Calculated properties

compound; symmetry; functional; result
Yb2FeC4; Ibam; r2SCAN meta-GGA; "iron electric field gradient (V_zz) 7.50 ×10²¹ V/m²; quadrupole asymmetry parameter for iron 0.40"
K2HoWO8P; No. 73; r2SCAN meta-GGA; "phosphorus electric field gradient (V_zz) 1.84 ×10²¹ V/m²; quadrupole asymmetry parameter for phosphorus 0.11"
CuRb4CsP2; No. 194; r2SCAN+rVV10; "cesium electric field gradient (V_zz) 6.12 ×10²¹ V/m²; quadrupole asymmetry parameter for cesium 0.00; absolute value of eQV_zz/h at the cesium nucleus 0.507 MHz; highest ν_NQR(Cs) 0.109 MHz; copper electric field gradient (V_zz) -11.0 ×10²¹ V/m²; quadrupole asymmetry parameter for copper 0.00"
Ba2Sr5Ca; Pbam; r2SCAN meta-GGA; "barium electric field gradient (V_zz) 1.83 ×10²¹ V/m²; quadrupole asymmetry parameter for barium 0.48; absolute value of eQV_zz/h at the barium nucleus 10.4 MHz; highest ν_NQR(Ba) 5.42 MHz; calcium electric field gradient (V_zz) -0.64 ×10²¹ V/m²; quadrupole asymmetry parameter for calcium 0.52"
Zn2Rh3Ge; No. 164; r2SCAN meta-GGA; "zinc electric field gradient (V_zz) 0.02 ×10²¹ V/m²; germanium electric field gradient (V_zz) 0.79 ×10²¹ V/m²; quadrupole asymmetry parameter for germanium 0.00; absolute value of eQV_zz/h at the germanium nucleus 3.76 MHz; highest ν_NQR(Ge) 0.627 MHz"
NaRh2GeAs; I4mm; r2SCAN meta-GGA; "sodium electric field gradient (V_zz) -0.65 ×10²¹ V/m²; quadrupole asymmetry parameter for sodium 0.00; absolute value of eQV_zz/h at the sodium nucleus 1.64 MHz; highest ν_NQR(Na) 0.820 MHz; rhodium electric field gradient (V_zz) -0.66 ×10²¹ V/m²; quadrupole asymmetry parameter for rhodium 0.52"
Al4RhMg2Ge2; No. 139; r2SCAN meta-GGA; "magnesium electric field gradient (V_zz) -0.55 ×10²¹ V/m²; quadrupole asymmetry parameter for magnesium 0.00; absolute value of eQV_zz/h at the magnesium nucleus 2.67 MHz; highest ν_NQR(Mg) 0.800 MHz; rhodium electric field gradient (V_zz) -3.14 ×10²¹ V/m²; quadrupole asymmetry parameter for rhodium 0.00"
AlPd6La2B; No. 166; r2SCAN meta-GGA; "boron electric field gradient (V_zz) -0.14 ×10²¹ V/m²; quadrupole asymmetry parameter for boron 0.00; absolute value of eQV_zz/h at the boron nucleus 0.138 MHz; highest ν_NQR(B) 0.069 MHz"